{"formula": "hydroxylated (-111) surface of monoclinic HfO2 with 2.3 terminal and 2.3 bridging OH groups per nm²", "case": "Hf atom (bonded to 4 O, and to 2 O of the surface) of intact adsorbed Hf(OtBu)4, coverage 0.57 per nm²", "xc": "HSE06 ΔSCF on r²SCAN+rVV10 geometries", "remark": "not checked against measurements; less sure for a transition metal in a compound", "core-level Hf 4f7/2 binding-energy shift (relative to Hf bonded to 4 O in gaseous Hf(OtBu)4) [eV]": 0.29}